Simulation summary

Calculations on the reaction O-Co(C5H5)* + H2O2 → O-Co(OOH)* + CpH (co-reactant's ligand exchange; following O-H* + CoCp2 → O-Co(C5H5)* + CpH; the grafted Co is bonded to one O and one OH of the surface) on α-cristobalite SiO$_{2}$(101) surface with a single-silanol density of 4.9 nm⁻² (1.63 nm² surface cell) with RPBE//r2SCAN+rVV10 (remark: not checked against measurements; the reference surface isn't in its lowest form; the reference surface relaxed to a lower form; the surface rearranged as it relaxed) yield an E$_{ads}$ before reaction (negative = bound) of -0.62 eV, a reaction energy ΔE, separated reactants → separated products of 0.30 eV, an E$_{rxn}$ with the gaseous product still adsorbed, relative to the separated reactants of -0.24 eV and a desorption energy of the gas-phase product of 0.54 eV.

Calculations on the etch step (*Si)3SiF + NF3(g) → (*Si)2SiF2 + *Si(NF2) (NF3 breaking the Si-Si back bond) on Si(111), with one F on each top Si atom (1.15 nm² cell) with rev-vdW-DF2//r2SCAN+rVV10 (remark: not checked against measurements) yield an E$_{ads}$ before reaction (negative = bound) of -0.12 eV and a minimum ΔE$_{rxn}$ over the sites sampled (separated reactants → product) of -1.11 eV.

With HSE06-D3(BJ)//r2SCAN+rVV10 with a ωB97M-V cluster correction, we obtain for the etch step (*Ge)(*GeH)2Ge• + COF2(g) → (*Ge)(*GeH)2GeF + COF(g) (the dangling bond taking F from COF2) on Ge(110), with one H on each top Ge atom (1.36 nm² cell) (remark: not checked against measurements) an adsorption energy E$_{ads}$ before reaction (negative = exothermic) of -0.16 eV, an overall reaction energy (isolated reactants to isolated products) of 0.47 eV, an energy of reaction from infinitely separated reactants to surface-bound products prior to desorption of 0.28 eV and a desorption energy E$_{des}$ of the volatile product of 0.20 eV.